With LAK on r²SCAN geometries, we obtain for an O atom (neighbours Ga at 1.92 Å (which has 4 O), Zn at 1.98 Å (4 O), In at 2.27 Å (4 O), In at 2.33 Å (6 O); 3.16 Å from the defect) at an O vacancy (charge +1; the missing O was bonded to 1 In, 1 Ga and 1 Zn; nearest metals In at 2.3 Å, Zn at 2.3 Å, Ga at 2.6 Å, Zn at 3.2 Å and Zn at 3.4 Å) in InGaZnO4 (amorphous, low density, 5.53 g/cm³) (remark: not checked against measurements; a learned potential made the glass; it may ionize in a larger cell) an A_iso(¹⁷O) of -75.1 MHz, a smallest-magnitude principal value of the ¹⁷O hyperfine tensor of -67.5 MHz, a principal ¹⁷O hyperfine coupling constant of intermediate magnitude of -67.7 MHz and a principal value of A(¹⁷O) with the largest magnitude of -90.1 MHz.